First-principles data

| formula | symmetry | system | method | remark | result |
|---|---|---|---|---|---|
| InGaZnO4 | P2/m | P on O's site, Ga and Zn ordered in rows, charge +2, spin 1/2, on the O site with 2 Ga and 2 Zn at a mean 2.03 Å, about C1 symmetry, nucleus: In with 6 O at 2.06 to 2.38 Å, 3.06 Å from the atom with the most spin | DD-PBE0 on HSE06 geometries | this charge is never the stable one; the isotropic part lacks core polarization | Fermi contact hyperfine parameter a of ¹¹⁵In 78.4 MHz; ¹¹⁵In dipolar hyperfine coupling T (A∥ = A_iso + 2T) 5.72 MHz |
| alpha-quartz SiO2 | P3221 | interstitial F next to interstitial H, net spin 1 μB at charge +1 and 0 μB at charge 0, in a metastable form at charge +1 | DD-r2SCAN + one-dimensional multiphonon theory with HSE06 coupling | from an extrapolated curve; near or past the s-wave limit, so it only shows fast capture; such values missed their lab check badly, and real capture can be far faster | direct nonradiative multiphonon hole capture cross section at T = 300 K, initial charge state 0 2.8e-14 cm² |